Calculations on AuScO<sub>2</sub> (P6<sub>3</sub>/mmc) (start: r²SCAN) with GW (G₀W₀@r2SCAN) yield a theoretical band gap E<sub>g</sub> of 3.36 eV.

Calculations on Cs<sub>2</sub>Au<sub>2</sub>Se<sub>3</sub> (C2/c) with DFT (PBE) yield a theoretical band gap E<sub>g</sub> of 1.47 eV.

Calculations on NaI<sub>7</sub>O<sub>18</sub> (P3) with r2SCAN+rVV10 yield a theoretical band gap E<sub>g</sub> of 3.09 eV.

Calculations on LiWBr<sub>5</sub> (C2/m) with r2SCAN+rVV10 yield a theoretical band gap E<sub>g</sub> of 0.12 eV.

Calculations on Gd<sub>3</sub>GaO<sub>6</sub> (Cmc2<sub>1</sub>) with DFT (PBE) yield a theoretical band gap E<sub>g</sub> of 3.21 eV.

Calculations on LiLuTe<sub>2</sub> (P6<sub>3</sub>mc) with HSE06 hybrid DFT yield a theoretical band gap E<sub>g</sub> of 1.79 eV.

With r2SCAN+U, we obtain for V<sub>5</sub>O<sub>12</sub> (Imm2) a theoretical band gap E<sub>g</sub> of 1.36 eV.

Calculations on wurtzite BP (P6<sub>3</sub>mc) with r2SCAN meta-GGA yield a theoretical band gap E<sub>g</sub> of 1.19 eV. In the lab, BP (F-43m) shows a band gap of 2.0 eV (298 K).

With an optimally tuned hybrid with spin-orbit coupling, we obtain for rock-salt AgCl (Fm-3m) a theoretical band gap E<sub>g</sub> of 3.63 eV. Experiment gives AgCl (Fm-3m) a band gap of 3.2 eV (298 K).

With GW (G₀W₀@r2SCAN), we obtain for HgAu2S2 (P21) (start: r²SCAN) a theoretical band gap E<sub>g</sub> of 1.99 eV.

With HSE06 hybrid DFT, we obtain for PdTh<sub>2</sub>O<sub>5</sub> (C2/m) a theoretical band gap E<sub>g</sub> of 1.69 eV.

With r2SCAN meta-GGA, we obtain for Li4Fe4N5 (I-4m2) a theoretical band gap E<sub>g</sub> of 0.00 eV.

With r2SCAN meta-GGA, we obtain for Be<sub>2</sub>MnO<sub>3</sub> (Cc) a theoretical band gap E<sub>g</sub> of 3.06 eV.

With HSE06 hybrid DFT, we obtain for Ra<sub>2</sub>BiCuSe<sub>4</sub> (Cmc2<sub>1</sub>) a theoretical band gap E<sub>g</sub> of 1.94 eV.

Calculations on Ba<sub>2</sub>CuO<sub>2</sub>Cl (P6<sub>3</sub>mc) with HSE06 hybrid DFT yield a theoretical band gap E<sub>g</sub> of 4.00 eV.

With HSE06 hybrid DFT, we obtain for BaZrCl<sub>6</sub> (R-3) a theoretical band gap E<sub>g</sub> of 4.92 eV.

Calculations on Nb<sub>2</sub>IrB<sub>2</sub> (P4/mnc) with DFT (PBE) yield a theoretical band gap E<sub>g</sub> of 0.00 eV.

Calculations on Mg<sub>3</sub>SbAs (I2<sub>1</sub>2<sub>1</sub>2<sub>1</sub>) with r2SCAN+rVV10 yield a theoretical band gap E<sub>g</sub> of 1.30 eV.

With HSE06 hybrid DFT, we obtain for ordered Hf<sub>0.5</sub>Zr<sub>0.5</sub>I<sub>2</sub> (Pmn2<sub>1</sub>) a theoretical band gap E<sub>g</sub> of 0.80 eV.

Calculations on Nd2Ta2O7Cl2 (C2/m) with HSE06 hybrid DFT (remark: 4f levels left out) yield a theoretical band gap E<sub>g</sub> of 4.67 eV.

With r2SCAN0, we obtain for LiPF<sub>6</sub> (Fm-3m) a theoretical band gap E<sub>g</sub> of 12.00 eV.

Calculations on K2TlInI4 (Fmmm) with HSE06 hybrid DFT yield a theoretical band gap E<sub>g</sub> of 3.07 eV.

Calculations on antiperovskite Rb<sub>3</sub>OBr with GW (G₀W₀@r2SCAN) yield a theoretical band gap E<sub>g</sub> of 2.32 eV.

Calculations on Hg<sub>3</sub>ReO<sub>6</sub> (P-1) with r2SCAN+rVV10 yield a theoretical band gap E<sub>g</sub> of 1.51 eV.